Calculated properties

- Rb2CeTbSe4 (P2/m): r²SCAN+rVV10 distance between the nearest terbium and selenium atoms 2.90 Å, distance between the nearest cerium and selenium atoms 2.98 Å, distance between the nearest rubidium and selenium atoms 3.39 Å
- Y2CuInS4 (Cmcm): DFT (r2SCAN) distance between the nearest copper and sulfur atoms 2.31 Å, distance between the nearest yttrium and sulfur atoms 2.71 Å, distance between the nearest indium and sulfur atoms 3.07 Å
- IrPtZn6 (Fmmm): DFT (r2SCAN) smallest zinc–zinc separation d_min 2.58 Å, distance between the nearest iridium and zinc atoms 2.63 Å, distance between the nearest platinum and zinc atoms 2.67 Å
- Y2Zr4Al3C3 (C2/c): DFT (r2SCAN) distance between the nearest zirconium and carbon atoms 2.27 Å, distance between the nearest yttrium and carbon atoms 2.54 Å, smallest aluminum–aluminum separation d_min 2.93 Å
- Ba4AgTa3O12 (Im-3m): DFT (r2SCAN) distance between the nearest tantalum and oxygen atoms 1.88 Å, distance between the nearest silver and oxygen atoms 2.30 Å, distance between the nearest barium and oxygen atoms 2.95 Å
- CsIrNbO6 (Imma): DFT (r2SCAN) distance between the nearest iridium and oxygen atoms 1.91 Å, distance between the nearest niobium and oxygen atoms 1.96 Å, distance between the nearest cesium and oxygen atoms 3.23 Å
- SrAl4Se7 (Pmn21): r²SCAN+rVV10 distance between the nearest aluminum and selenium atoms 2.35 Å, distance between the nearest strontium and selenium atoms 3.19 Å
- CeReH9 (P63/mmc): DFT (r2SCAN) distance between the nearest rhenium and hydrogen atoms 1.69 Å, distance between the nearest cerium and hydrogen atoms 2.50 Å
- Ca2LaNi4Al2 (C2/m): DFT (r2SCAN) distance between the nearest nickel and aluminum atoms 2.41 Å, distance between the nearest lanthanum and nickel atoms 2.86 Å, distance between the nearest calcium and nickel atoms 2.93 Å
- Y5BiSe4 (C2/m): r²SCAN+rVV10 distance between the nearest yttrium and selenium atoms 2.85 Å, distance between the nearest yttrium and bismuth atoms 3.05 Å
- ZrFeAl5 (P4/mmm): DFT (r2SCAN) distance between the nearest iron and aluminum atoms 2.43 Å, distance between the nearest zirconium and aluminum atoms 2.90 Å
- C18H18N4O6 (P1): r²SCAN+rVV10 smallest carbon–carbon separation d_min 1.38 Å
- Hf4CoNiP2 (Pm): DFT (r2SCAN) distance between the nearest nickel and phosphorus atoms 2.28 Å, distance between the nearest cobalt and phosphorus atoms 2.31 Å, distance between the nearest hafnium and cobalt atoms 2.60 Å, distance between the nearest hafnium and nickel atoms 2.66 Å
- Li3Sr2Br7 (Cmc21): r²SCAN+rVV10 distance between the nearest lithium and bromine atoms 2.50 Å, distance between the nearest strontium and bromine atoms 2.98 Å
- NbSeSCl2 (P-1): r²SCAN+rVV10 distance between the nearest selenium and sulfur atoms 2.15 Å, distance between the nearest niobium and sulfur atoms 2.48 Å, distance between the nearest niobium and chlorine atoms 2.58 Å
- RbKAgBi (Amm2): r²SCAN+rVV10 distance between the nearest silver and bismuth atoms 2.77 Å, distance between the nearest potassium and bismuth atoms 3.68 Å, distance between the nearest rubidium and bismuth atoms 3.68 Å
- Sc3TiZn4 (P4/mmm): DFT (r2SCAN) distance between the nearest titanium and zinc atoms 2.75 Å, distance between the nearest scandium and zinc atoms 2.87 Å
- Ga4BiSb2Te (I-42m): r²SCAN+rVV10 distance between the nearest gallium and antimony atoms 2.67 Å, distance between the nearest gallium and bismuth atoms 2.74 Å, distance between the nearest gallium and tellurium atoms 2.75 Å
- C15H15F2NO3 (P-1): r²SCAN+rVV10 distance between the nearest carbon and hydrogen atoms 1.08 Å, distance between the nearest carbon and oxygen atoms 1.21 Å, smallest carbon–carbon separation d_min 1.33 Å, distance between the nearest carbon and fluorine atoms 1.35 Å, distance between the nearest carbon and nitrogen atoms 1.37 Å
- Au5Sn7 (C2/m): DFT (r2SCAN) distance between the nearest gold and tin atoms 2.73 Å
- MnNi4Zn (C2/m): DFT (r2SCAN) smallest nickel–nickel separation d_min 2.49 Å, distance between the nearest nickel and zinc atoms 2.49 Å, distance between the nearest manganese and nickel atoms 2.51 Å
- SrPt3Al9 (R32): DFT (r2SCAN) distance between the nearest platinum and aluminum atoms 2.41 Å, distance between the nearest strontium and aluminum atoms 3.13 Å
- Cs2Mg2Po3 (C2/m): r²SCAN+rVV10 distance between the nearest magnesium and polonium atoms 2.77 Å, distance between the nearest cesium and polonium atoms 3.76 Å
- Ba3Pt2 (R-3c): DFT (r2SCAN) distance between the nearest barium and platinum atoms 3.16 Å